Calculated properties

We ran PBEsol on cubic AgInC4N4 in P-43m, no. 215 and found that its bulk modulus is 33 GPa.
When monoclinic AgInS2 in C2/m, no. 12 is calculated with r2SCAN, the lattice constant a is 6.670 Å, the lattice constant b is 3.852 Å, the lattice constant c is 7.808 Å, the density is 4.956 g/cm³, the mean distance to the nearest neighbour is 2.417 Å and the mean distance from In to its 6 nearest neighbours is 2.624 Å. When AgInS2 (chalcopyrite, I-42d) is measured, the density is 5 g/cm³ (low-temperature form).
We ran r²SCAN+D3(BJ)-ATM on orthorhombic Ca2ThS4 in Cmmm, no. 65 and found that its static dielectric constant is 10.9.
We ran HISS on monoclinic Cu2MgSiS3Te in Cm, no. 8 and found that its mean electron effective mass is 0.34 m_e.
We ran r2SCAN on tetragonal SrMgZrPt2 in I-4m2, no. 119 and found that its volume is 22.7 Å³/atom.
When orthorhombic FeB2 in Pmmn, no. 59 is calculated with HSE06, the formation energy is 0.16 eV/atom.
We ran r2SCAN on SnGe5 in P3m1 (at 1.5 GPa) and found that its change in volume is -2.228 %.
We ran PBEsol on tetragonal LaTi2Ge4 in I4/mmm, no. 139 and found that its elastic constant C33 is 195.9 GPa, its elastic constant C44 is 41.74 GPa, its Poisson's ratio (Hill average) is 0.280, its longitudinal speed of sound in a polycrystal is 5.058 km/s, its transverse speed of sound in a polycrystal is 2.795 km/s and its elastic Debye temperature is 353.0 K.
We ran HSE06 on tetragonal CsBe4P3 in P4/mmm, no. 123 (at 16 GPa) and found that its calculated band gap is 0.97 eV.
When cubic Sc2Rh6B in Fm-3m, no. 225 is calculated with r2SCAN, the formation energy is -0.82 eV/atom.
When orthorhombic AlIn3AsSb3 in Pmm2, no. 25 is calculated with r2SCAN, the volume is 31.8 Å³/atom.
When tetragonal Mg3BN3 in P4/mmm, no. 123 (-3% biaxial strain in the (001) plane) is calculated with HSE06, the calculated smallest direct gap is 1.806 eV.
When ZnGe in C2/m is calculated with PBEsol, the formation energy is 0.15 eV/atom.
We ran r2SCAN on rhombohedral B2NP in R3m, no. 160 and found that its formation energy is -0.37 eV/atom.
We ran r2SCAN on stannite Cu2HgSnSe4 (+1.5% uniaxial strain along [110]) and found that its mean transverse strain is -0.496 %.
When tetragonal Cs2SeI4 in I4/mmm, no. 139 (+3% biaxial strain in the (001) plane) is calculated with HSE06, the calculated band gap is 2.37 eV.
We ran r2SCAN on orthorhombic Fe6Al3VSi2 in Cmmm, no. 65 and found that its density of states within about 0.4 eV of the Fermi level is 0.697 states/eV per atom, its highest zone-centre vibration of the computed cell is 410.2 cm⁻¹ and its energy of mixing from Fe2AlSi and Fe2AlV in the P4/mmm structure is -45.23 meV/atom.
We ran r²SCAN+rVV10 on trigonal Sn5C in P3m1, no. 156 and found that its calculated band gap is 0.00 eV.
We ran LDA on MgMoN2 in P63/mmc (+3% biaxial strain in the (0001) plane) and found that its energy relative to the unstrained cell is 35.99 meV/atom and its mean in-plane stress, positive in tension is 19.67 GPa.
When monoclinic AgGaSe2O8 in C2/m, no. 12 is calculated with HSE06 (remark: doubtful), the hole mass (harmonic mean over directions) is 3.677 m_e.
We ran HSE06 on hexagonal Ti2PtPdIn2 in P-6m2, no. 187 and found that its formation energy is -0.62 eV/atom.
We ran HSE06+D3 on trigonal InGaSe2 in P3m1, no. 156 (at 2 GPa) and found that its calculated smallest direct gap is 1.276 eV.
We ran r2SCAN on RhNiIn2 in Fm-3m and found that its formation energy is -0.28 eV/atom.
We ran HSE06 on monoclinic Ag2GaAl2 in P2/m, no. 10 and found that its density of states within about 0.2 eV of the Fermi level is 0.310 states/eV per atom.
We ran PBEsol on trigonal BaSr in P-3m1, no. 164 and found that its volume is 54.9 Å³/atom.
We ran r2SCAN on orthorhombic YTaO4 in Cmc21, no. 36 and found that its lowest optical phonon at the zone centre (negative if imaginary) is 72.36 cm⁻¹, its mean electronic relative permittivity is 4.422 and its long-wavelength refractive index (mean over directions) is 2.103.
When orthorhombic NbPt in Amm2, no. 38 is calculated with AM05, the calculated band gap is 0.00 eV. In experiments on NbPt (phase not stated), the band gap is 0 eV (a metal, no gap).
When Ba2SrPbPt2O6 in Cm is calculated with HSE06, the hole mass (harmonic mean over directions) is 1.485 m_e and the energy of mixing from BaSrPtO3 and BaPbPtO3 in the C2/m structure is 1.647 meV/atom.
We ran HLE17 on TaIrCu2 in I4/mmm and found that its density of states within about 0.2 eV of the Fermi level is 0.614 states/eV per atom and its mean Fermi velocity is 4.025 10⁵ m/s.
When tetragonal TiNbWAl in P4mm, no. 99 (at 2.5 GPa) is calculated with PBEsol (remark: without LO-TO splitting), the highest zone-center phonon frequency is 318 cm-1.
We ran r2SCAN on tetragonal Mn2CoZn in P4mm, no. 99 (at 2.5 GPa) and found that its volume is 13.1 Å³/atom.
When AuC2N3 in Cmcm is calculated with evGW0@r²SCAN, the calculated smallest direct gap is 3.620 eV.